PBE0@PBE run on ZnO (F-43m), +2% uniaxial strain along [001] finished: calculated smallest direct gap = 3.146 eV; vs lab value: unstrained ZnO (zinc blende, F-43m): band gap = 3.27 eV
GW (G0W0 from PBE) run on tetragonal platinous sulfide, external pressure of 10 GPa finished: calculated smallest direct gap = 0.701 eV; vs lab value: PtS (tetragonal, B17, P42/mmc): band gap = 0.64 eV (polycrystal, thermal gap, p-type)
r²SCAN0 run on ordered Sn₀.₂₅Si₀.₇₅ (#42), -0.5% (001) biaxial strain finished: calculated smallest direct gap = 1.667 eV
GW (G0W0 from PBE) run on 3C-SiC (F-43m), +2% uniaxial strain along [110], other dimensions held finished: calculated smallest direct gap = 5.390 eV; vs lab value: unstrained SiC (cubic, F-43m): smallest direct gap = 6.0 eV (300 K)